Simulation summary

With HSE06@PBE, we obtain for an isolated sheet of molybdenum sulfide (MoS<sub>3</sub>) a calculated band gap of 1.2 eV.

Calculations on VIn<sub>2</sub>PO<sub>8</sub> (space group Amm2) (+1.2% biaxial strain parallel to (001)) with PET-OMAD-S (machine-learned potential) yield a volume of 13 Å³/atom.

Calculations on an isolated sheet of As<sub>4</sub>Se<sub>4</sub>BrClI<sub>2</sub> (uniaxially strained by +2.25% along a shortest lattice vector) with GGA-PBEsol yield an ionization potential of 5.4 eV.

With MACE-MPA-0 (machine-learned potential), we obtain for In<sub>4</sub>PAs<sub>2</sub>Sb (space group Pm) ((001) biaxial strain, ε<sub>∥</sub> = +1.5%, ε<sub>⊥</sub> = 0) an energy relative to the unstrained cell of 4.927 meV/atom and a mean in-plane stress, positive in tension of 1.672 GPa.

With MACE-MPA-0 (machine-learned potential), we obtain for Ge<sub>5</sub>Si<sub>9</sub> (space group R3m) (+1.5% biaxial strain parallel to (10-10)) an energy relative to the unstrained cell of 4.764 meV/atom and a mean in-plane stress, positive in tension of 2.341 GPa.

With GGA-PBE, we obtain for zirconium titanium oxide (ZrTiO<sub>4</sub>) (space group Pmn2<sub>1</sub>) (-1% biaxial strain parallel to (001)) (remark: doubtful) an electron effective mass of 1.57 m_e.

With mBJ, we obtain for SbPbAsO<sub>6</sub> (space group P312) an electron effective mass of 0.44 m_e.

With rigid-ion Morse (force field), we obtain for strontium zirconium titanium oxide (Sr<sub>2</sub>ZrTiO<sub>6</sub>) (space group Fm-3m) (ε_[111] = +2%, uniaxial) an energy relative to the unstrained cell of 3.830 meV/atom and a uniaxial stress, positive in tension of 4.671 GPa.

Calculations on indium aluminum arsenide (In<sub>4</sub>AlAs<sub>5</sub>) (space group R3m) with PET-OMAD-S+D3(BJ) (machine-learned potential) yield a formation energy of -0.2 eV/atom.

With GGA-PBE, we obtain for intermetallic CdCu<sub>5</sub> (space group P6/mmm) a volume of 14 Å³/atom.

Calculations on lutetium bismuth scandium oxide (LuBiSc<sub>2</sub>O<sub>6</sub>) (space group P4/mmm) with GGA-PBEsol yield a lowest optical phonon at the zone centre (negative if imaginary) of -231.1 cm⁻¹.

Calculations on silver lead tin sulfide (Ag<sub>2</sub>PbSnS<sub>5</sub>) (space group P3m1) with rev-vdW-DF2 yield a density of states within about 0.2 eV of the Fermi level of 0.596 states/eV per atom.